HfZrO4 [Pc], Y on Hf's site next to interstitial H, polar orthorhombic phase, Hf and Zr in alternate (001) planes, charge +1, spin 1/2, about C1 symmetry / DD-PBE0 on HSE06 geometries / total hydrogen spin population: 0.00 electrons / total hafnium spin population: -0.01 electrons / total oxygen spin population: 1.04 electrons / total yttrium spin population: 0.00 electrons / total zirconium spin population: -0.03 electrons